DFT results

Calculations on Ti2Ni3 [C2/m] with r2SCAN meta-GGA yield a mean distance from the Ni site to its 12 nearest neighbours of 2.603 Å.